First-principles data

[harmonic transition-state theory on r²SCAN+rVV10//rev-vdW-DF2] reaction Ir(Me-amd)(CO)2* → Ir(Me-amd)(CO)* + CO* on Ir(111) precovered with 7.4 Si per nm², 1.61 nm² cell, Me-amd: N,N'-dimethylacetamidinate (remark: the same calculation in rev-vdW-DF2 missed its lab check on clean surfaces' barriers; the surface itself rearranges; the barrier may be far too high, as the path may not begin at the reactant's lowest pose; may be too fast, as any rise to the separated fragments isn't counted): log10 of the forward rate constant in s⁻¹ (200 °C) = -6.8, log10 of the forward rate constant in s⁻¹ (300 °C) = -3.2, log10 of the forward rate constant in s⁻¹ (400 °C) = -0.7
[HSE06 on r²SCAN geometries] amorphous ternary oxide containing indium and gallium in a mole ratio of 1 to 5, O atom (bonded to 1 In and 2 Ga; 3.53 Å from the defect) at an O vacancy (charge 0; the missing O was bonded to 1 In and 2 Ga; nearest metals Ga at 1.5 Å, In at 1.8 Å, Ga at 2.3 Å, Ga at 3.2 Å and Ga at 3.4 Å) (remark: such values missed their lab check; a learned potential made the glass): quadrupole coupling C_Q of ¹⁷O = 5.85 MHz
[PBEsol on r²SCAN+rVV10 geometries] slab model of the orthorhombic Pca21 HfO2 (101) surface (free-standing, 8 cation layers), polar axis c, at -1.5% biaxial strain, with 1 × (OH⁻ added on the positive face and H⁺ added on the negative face) per 35 Å² cell (remark: not checked against measurements; the bare film is only metastable): energy change from the bare film (per pair of charges put on the faces, taking up H2O, negative if favorable) = -3.610 eV
[rev-vdW-DF2] MoO2I2 on Al-precovered Mo(110) (14.3 Al/nm²), 1.12 nm² cell (remark: it may split as it lands): shortest bond from adsorbate Mo to surface Al = 2.50 Å, shortest bond from adsorbate I to surface Al = 2.99 Å, shortest bond from adsorbate O to surface Al = 1.82 Å, longest Mo-I bond length within the adsorbate = 2.80 Å, longest Mo-O bond length within the adsorbate = 2.26 Å
[r²SCAN] O interstitial near where HfO2 meets the (0001) face of GaN, 3.5 Å into the amorphous HfO2 from interface 1, the Ga face, (0001), of GaN against HfO2, bonded to 3 Hf + 1 O at charge 0, bonded to 4 Hf at charge -2, Fermi level at the VBM of GaN, against O2 molecules (remark: one site in one model; includes a wider rearrangement of the stack; not converged with the cell's size; not checked against measurements): formation energy (charge 0) = 0.83 eV, formation energy (charge -2) = 1.14 eV
[ωB97M-V/SMD//B3LYP-D4 with 12 explicit outer waters] the aqueous equilibrium [Y(C6H5O2)(H2O)6]²⁺ ⇌ [Y(C6H4O2)(H2O)6]⁺ + H⁺, ligand, in any protonation state: catecholate (remark: this method missed its lab check; the method's mean absolute error on like measurements is 1.6 log units): pKa at 25 °C = 5.3, standard Gibbs energy of reaction at 25 °C = 30.3 kJ/mol
[HSE] cristobalite-like GeSe2 [No. 122], point defect Mn(Ge) (remark: this method missed its lab check on levels): zero phonon line (hole capture at charge -2) = 1.31 eV, relaxation energy (hole capture at charge -2) = 0.25 eV, mean phonon energy (hole capture at charge -2) = 25 meV, lower bound on the Huang Rhys factor (hole capture at charge -2) = 10.0, classical barrier to nonradiative capture (hole capture at charge -2) = 1.14 eV, emission peak if radiative (hole capture at charge -2) = 1.06 eV
[HSE06 ΔSCF on r²SCAN+rVV10 geometries] amorphous SiO2 with 4.1 OH per nm², C atom (in C3H9OSi; bonded to 3 H and Si) of the adsorbed product of the step O-H* + SiHMe(OEt)2 → O-SiHMe(OEt)* + EtOH, coverage 0.69 per nm² (remark: not checked against measurements; one small patch, and a learned potential made the glass; the surface is metastable, as it has a lower form; the product may have lower forms): core-level C 1s binding-energy shift (relative to C bonded to 3 H and Si in gaseous SiHMe(OEt)2) = -0.03 eV
[rev-vdW-DF2] Al(CH2CHCH2)(CH3) adsorbate on Ni2Al3(10-11), Al-terminated: net Bader charge on the adsorbate = -1.75 e, work function change on adsorption (one adsorbate per 1.21 nm²) = 0.07 eV, highest harmonic wavenumber of the adsorbate = 3007 cm-1
[LC-ωPBE-D3(BJ)/SMD//B3LYP-D4] the aqueous cleavage of the Si-O bond of Si(OSiH3)2(OCH3)-OSiH3 (a cluster model of SiO2) by H3PO4, 3 further explicit waters, etchant at 1 mol/L, a second alternative to the lowest path found, associative path (remark: this method missed its lab check): Gibbs energy barrier at 25 °C (largest rise from the reactants or any minimum reached first) = 72.1 kJ/mol
[HSE06 on r²SCAN geometries] a-InGaZnO (In:Ga:Zn = 3:2:1), O atom (bonded to 3 In; 2.78 Å from the defect) at an O vacancy with one H 2.0 Å away (charge -1; as H on metal; the missing O was bonded to 3 In and 1 Ga; the metals nearest to the vacant site are Ga at 1.8 Å, In at 1.8 Å, In at 2.2 Å, In at 2.4 Å and Ga at 3.8 Å) (remark: such values missed their lab check; a learned potential made the glass; it may ionize in a larger cell; metals trap two of the electrons, and in HSE06 such forms are almost never as stable as charge +1): quadrupole coupling C_Q of ¹⁷O = 5.76 MHz
[transition-state theory on rev-vdW-DF2//r²SCAN+rVV10] hydroxylated α-Al2O3(0001), with 15.3 bridging OH per nm², reaction O-TiCl3* + H2O → O-TiCl2(OH)* + HCl (co-reactant's ligand exchange; following O-H* + TiCl4 → O-TiCl3* + HCl; the grafted Ti is bonded to one O and two OH of the surface), 1.37 nm² cell (remark: r2SCAN+rVV10 missed its lab check on barriers; the products lie above the transition state): log10 of the rate constant of crossing the barrier in s⁻¹ (from the adsorbed state, 300 °C) = 4.7, log10 of the rate constant of crossing the barrier in s⁻¹ (from the adsorbed state, 400 °C) = 5.8
[LAK on r²SCAN geometries] cubic SrTiO3 (Pm-3m) with Cl on 2.08% of the O sites (1.0×10²¹ cm⁻³), periodic array of neutral dopants, at the undoped r2SCAN lattice, no spin-orbit coupling (remark: not checked against measurements; forms that distort the whole host were lower): shift on doping of the lowest level into which the valence band edge splits = -0.084 eV, spectral weight of the lowest level into which the valence band edge splits = 63 %, shift on doping of the second-lowest level into which the valence band edge splits = 0.007 eV, spectral weight of the second-lowest level into which the valence band edge splits = 33 %
[PBEsol on r²SCAN geometries] Ni2Si [No. 62], Sc diffusion by exchange with a vacancy, on Ni's site, paired with a vacancy of Ni, axes b < a < c (remark: not checked against measurements): solute-vacancy binding energy (positive if they attract) = 0.42 eV
[r²SCAN+rVV10] bare (110) face of In0.5Ga0.5As, O atom (bonded to Mo) of intact adsorbed MoO2Cl2, coverage 0.69 per nm² (remark: the alloy is an ordered stand-in): bond length O-Mo = 1.67 Å, height above the adsorbate-free surface's top heavy atom = 2.3 Å
[binary-encounter-Bethe (BEB) theory on G0W0 levels//ωB97X-D3(BJ)] gaseous WCl3, name: tungsten trichloride (remark: not checked against measurements): peak total electron-impact ionization cross section = 15.6 Å², electron energy at the peak of the ionization cross section = 68 eV